Simulation summary

Task: estimate the HSE06 result for a normally bonded Ge-Ge pair close to the interface in GeO₂-on-Ge(001) model 2 (0.3 Å into the Ge from interface 1, at a site bonded to 3 Ge + 1 O) (remark: one site in one model; shallow levels aren't counted).
Answer: equilibrium charge state for any Fermi level position in the Ge gap 0.00 e